Computed values

Y₂Ni₃Ga₄Al (P4̄m2, #115) by DFT (r2SCAN) → nearest-neighbour Ni–Ga distance 2.33 Å, nearest-neighbour Ga–Al distance 2.51 Å, nearest-neighbour Y–Ga distance 3.07 Å
Th₂CmO₆ (P3̄m1, #164) by DFT (r2SCAN) → nearest-neighbour distance d(Cm–O) 2.35 Å, nearest-neighbour Th–O distance 2.41 Å